Simulation summary

AlF2I adsorbed on Al-terminated Ni2Al3(10-11) was studied in rev-vdW-DF2, where its minimum Al-Al bond length between adsorbate and surface equals 2.53 Å, its minimum adsorbate–surface F–Al distance equals 1.87 Å, its minimum adsorbate–surface I–Al distance equals 2.78 Å, its longest intra-adsorbate Al-F bond length equals 1.85 Å and its d(Al–I) in the adsorbate equals 2.75 Å.

Within DFT-HSE06, C on P's site next to Cd on In's site in zinc-blende InP (space group F-43m) (charge -1, spin 1/2, about C3v symmetry, nucleus: Cd with 3 P at 2.56 Å and 1 C at 2.67 Å, part of the defect, 2.67 Å from the atom with the most spin) (remark: the isotropic part lacks core polarization) is found to have a Fermi contact coupling constant of ¹¹¹Cd of 145 MHz and an anisotropic ¹¹¹Cd hyperfine coupling constant b (A∥ = a + 2b) of -36.1 MHz.

a short-circuited Mo(110)/ZrO2(001)/Mo(110) capacitor with a polar Pca2_1 film (8 cation planes thick, bcc Mo strained to fit the film, abrupt single-domain model, polarization counted from cubic fluorite, with 1 O added for each outermost cation at its top interface, polarized toward the top interface) was studied in PBEsol with a finer k-mesh on r2SCAN+rVV10 geometries (remark: not checked against measurements; an energy is sensitive to the k-mesh; includes any change in the interface's reconstruction), where its ΔE vs. stoichiometric interface (ref. O2, 0 K, no correction) equals -4.03 eV per O added.

The reaction Si-H + HCl → Si-Cl + H2 of one molecule with one Si-H bond in hydrogenated amorphous silicon, with 10% H (modelled as H12Si108) (at one 1.49 Å bond picked for a low transition state, with the attacked Si bonded to H at 1.49, Si at 2.40, Si at 2.44 and Si at 2.47 Å, and the leaving H to 1 Si) was studied in PBE0-D3(BJ) on r2SCAN+rVV10 geometries (remark: a learned potential made the glass; the highest of 2 saddles; a higher saddle may lie on the way), where its theoretical supercell bandgap at the Γ point in the transition state equals 2.17 eV.

Within rev-vdW-DF2, the band of the O-H stretch of weakly hydrogen-bonded OH bonded to Si (2 modes per cell) at the reacting site after the step O-H* + SiMe3(NMe2) → O-SiMe3* + HNMe2 on α-cristobalite SiO2(101) slab bearing 4.9 single silanols (≡Si-OH) per square nanometer of surface (1.6 nm² cell) (remark: the product may have lower forms) is found to have an avg. bond length (stretching bonds) of 0.974 Å.

Within DFT-HSE06, N_{O}-V_{Ga} in β-Ga2O3 (space group No. 12) (on the Ga site with 4 O neighbours at a mean 1.84 Å and the O site with 3 Ga neighbours at a mean 1.87 Å, net spin 1 μB at charge -1 and 0 μB at charge -2, in a metastable form at charge -1) (remark: one charge is never the lowest (negative U)) is found to have a (2-/-) double acceptor level above the valence band of 2.24 eV and a (2-/-) double acceptor level below the conduction band of 1.97 eV.

Within PBEsol ΔSCF on r2SCAN+rVV10 geometries, an Al atom (in CH3AlCl; bonded to C and Cl, and to 2 O of the surface) of the adsorbed product of the step O-H* + AlMe2Cl → O-AlMeCl* + CH4 on monoclinic ZrO2(-111) hydroxylated to 4.5 bridged OH groups/nm² (coverage 0.75 per nm²) (remark: its lab check passed, but had no case like this; its calibration, in a metal, may not carry over; the product may have lower forms) is found to have an EB(Al 2p3/2) (adsorbate-free surface E_vac = 0, calibrated to one experimental line) of 77.91 eV.

Within RPBE on r2SCAN geometries, In migration by the interstitial mechanism in Ta2C (space group P-3m1) (remark: not checked against measurements) is found to have a migration energy in the (001) plane of 3.09 eV, an upper bound on the migration barrier for three-dimensional diffusion of 3.73 eV, a solution energy at the highest saddle point, relative to bulk In of 11.88 eV, an energy of the true interstitial relative to the lowest-energy configuration, in which it occupies a host site of 0.62 eV and a direct interstitial hopping barrier (no intermediate substitutional configuration) of 2.85 eV.